compound & space group & case & method & remark & work function [eV] \\
\hline
ordered GaTe$_{0.5}$S$_{0.5}$ & - & Cd$_{Ga}$ center (next to 1 Ga and 3 Te) in a sheet, 1 of 18 replaced & PBEsol & doubtful & 4.80 \\
Y5Ag & P4/mmm & (101) surface, 13.6 Å film & SOGGA & - & 3.00 \\
(100) orthorhombic Pd1 V4 surface & Fmmm & thickness t = 9.2 Å & HSE06 & - & 3.78 \\
Ti4WGe3 & I4/mcm & (101) surface, 9.0 Å film & HSE12s & - & 3.96 \\
Mo3 Nb1 S4 Se4 & - & Fe$_{Mo}$ center (next to 2 S and 4 Se) in a sheet, dopant: Fe, 11.1% & r2SCAN & - & 5.48 \\
(11$\bar{2}$0) rhombohedral In4 Mg1 Ni2 surface & R$\bar{3}$m & thickness t = 10.7 Å & r2SCAN & - & 4.22 \\
(11$\bar{2}$0) rhombohedral C1 Ge1 Si6 surface & R3m & thickness t = 5.5 Å & r2SCAN+SOC & - & 5.08 \\
NiCuAl3 & - & (11-20) film, about 8 Å thick, with Co for the outermost Al & HSE06 & doubtful: the result may owe much to the strain of another method's geometry & 4.18 \\
Sc4ZrN4 & I4/m & (001) surface, 8.9 Å film & PBEsol & - & 2.66 \\
Co5BSi2 & I4/mcm & (101) surface, 9.6 Å film & r2SCAN & - & 4.60 \\
InAu2Sb & R-3m & (11-20) surface, 4.2 Å film & PBEsol & - & 4.21 \\
(001) monoclinic C3 Ti2 W2 surface & C2/m & thickness t = 5.1 Å & SOGGA & - & 4.33 \\
(10$\bar{1}$0) trigonal Ge1 Ni2 Zn2 surface & P$\bar{3}$m1 & thickness t = 6.8 Å & BEEF-vdW & - & 4.60 \\
(001) orthorhombic Ag6 Au5 Ga1 surface & Immm & thickness t = 6.0 Å & HSE06 & doubtful & 4.46 \\
(11$\bar{2}$0) trigonal Ga2 Si2 Sr1 surface & P$\bar{3}$m1 & thickness t = 6.3 Å & r2SCAN & - & 3.75 \\
(001) tetragonal Ir2 Rh1 surface & I4/mmm & thickness t = 11.4 Å & r2SCAN & - & 5.66 \\
(110) tetragonal Mg1 Rh5 Ti4 surface & P4/mmm & thickness t = 4.4 Å & PBEsol & - & 4.28 \\
(111) antifluorite K$_2$IrBr$_6$ surface & - & thickness t = 17.6 Å & r2SCAN & - & 6.15 \\
(100) orthorhombic Te1 Ti1 surface & Pnma & thickness t = 10.1 Å & r2SCAN+rVV10 & - & 4.66 \\
(100) monoclinic Mo1 Ta1 surface & C2/m & thickness t = 4.0 Å & HSE06 & - & 4.17 \\
Y3RuIn3Ge2 & P-62m & (10-10) surface, 6.3 Å film & r2SCAN & - & 3.44 \\
(11$\bar{2}$0) hexagonal Hf3 N1 surface & P6$_3$22 & thickness t = 8.3 Å & PBEsol & - & 3.40 \\
Hf4Pd & I4/mmm & (110) surface, 9.0 Å film & MVS & - & 3.85 \\
VCuAl & P4/nmm & (100) surface, 7.6 Å film & SCAN+rVV10 & - & 3.91 \\